Calculated properties

When Mo(N(CH3)2)3(NH2) adsorbed on Mo/N-terminated β-Mo2N(001) is calculated with RPBE//rev-vdW-DF2 (remark: the same calculation in rev-vdW-DF2 missed its lab check), the reaction energy to form it from solid molybdenum and gaseous CH4, NH3 and H2 is 6.68 eV.

We ran BEEF-vdW on rescaled rev-vdW-DF2 geometries on copper substituting for a single silicon atom 3.5 Å beneath the nickel-terminated (100) surface of delta-Ni2Si (crystal axes b, a, c in order of increasing length) (remark: the same calculation in rev-vdW-DF2 missed its lab check on pure metals; the clean slab may be magnetic) and found that its ΔE_sub (Cu from Cu(s), Si to Si(s)) is 1.63 eV.